Relaxed structures from a DFT study of NiCp2 adsorbed on Ru(0001), with a full layer of H in fcc hollows

They can include metastable forms and reference structures, such as a clean host or a free molecule. Learned potentials proposed many of the starting structures, and made any amorphous part.

A slab (C10H26NiRu64, net moment 1.7 μB), relaxed in r2SCAN+rVV10 with the first 32 atoms held:
101
Lattice="10.788 0 0 -5.394 9.3427 0 0 0 28" pbc="T T F"
Ru 0 1.557 5
Ru 2.697 1.557 5
Ru 5.394 1.557 5
Ru 8.091 1.557 5
Ru -1.349 3.893 5
Ru 1.349 3.893 5
Ru 4.045 3.893 5
Ru 6.743 3.893 5
Ru -2.697 6.229 5
Ru 0 6.229 5
Ru 2.697 6.229 5
Ru 5.394 6.229 5
Ru -4.045 8.564 5
Ru -1.349 8.564 5
Ru 1.349 8.564 5
Ru 4.045 8.564 5
Ru 1.349 0.779 7.126
Ru 4.045 0.779 7.126
Ru 6.743 0.779 7.126
Ru 9.44 0.779 7.126
Ru 0 3.114 7.126
Ru 2.697 3.114 7.126
Ru 5.394 3.114 7.126
Ru 8.091 3.114 7.126
Ru -1.349 5.45 7.126
Ru 1.349 5.45 7.126
Ru 4.045 5.45 7.126
Ru 6.743 5.45 7.126
Ru -2.697 7.786 7.126
Ru 0 7.786 7.126
Ru 2.697 7.786 7.126
Ru 5.394 7.786 7.126
Ru 0.005 1.554 9.231
Ru 2.702 1.555 9.233
Ru 5.398 1.555 9.232
Ru 8.096 1.555 9.231
Ru -1.343 3.89 9.231
Ru 1.354 3.891 9.232
Ru 4.051 3.891 9.233
Ru 6.747 3.891 9.232
Ru -2.692 6.226 9.233
Ru 0.005 6.226 9.233
Ru 2.702 6.226 9.232
Ru 5.398 6.226 9.232
Ru -4.04 8.561 9.232
Ru -1.344 8.562 9.234
Ru 1.353 8.561 9.232
Ru 4.051 8.561 9.232
Ru 1.357 0.773 11.337
Ru 4.054 0.774 11.338
Ru 6.748 0.775 11.334
Ru 9.449 0.776 11.335
Ru 0.008 3.111 11.334
Ru 2.707 3.111 11.337
Ru 5.401 3.11 11.338
Ru 8.1 3.109 11.335
Ru -1.339 5.447 11.336
Ru 1.357 5.447 11.338
Ru 4.053 5.446 11.338
Ru 6.749 5.447 11.337
Ru -2.689 7.781 11.338
Ru 0.009 7.78 11.338
Ru 2.704 7.779 11.336
Ru 5.402 7.781 11.339
H -1.341 2.327 12.372
H 1.365 2.328 12.365
H 4.057 2.332 12.376
H 6.755 2.333 12.371
H -2.692 4.668 12.363
H 0.01 4.664 12.374
H 2.707 4.664 12.377
H 5.405 4.665 12.374
H -4.037 7 12.377
H -1.337 7 12.377
H 1.361 7.002 12.378
H 4.058 7.003 12.376
H -5.381 9.338 12.374
H -2.687 9.339 12.376
H 0.013 9.338 12.376
H 2.707 9.337 12.356
H 7.077 0.984 14.418
H -1.909 3.992 14.406
H 0.396 2.617 14.458
H 3.989 8.95 14.455
C 7.6 0.655 15.304
C -0.148 2.967 15.323
C -1.373 3.696 15.295
C 3.431 9.267 15.323
Ni 9.107 1.822 16.284
C 7.208 0.892 16.646
C -1.771 3.939 16.635
C 0.208 2.76 16.679
C 3.795 9.056 16.678
H 8.119 4.451 16.945
H 6.333 1.439 16.963
H 1.074 2.221 17.032
H 4.683 8.552 17.024
C 8.196 0.322 17.498
C -0.802 3.349 17.493
H 8.197 0.353 18.577
H -0.83 3.342 18.572
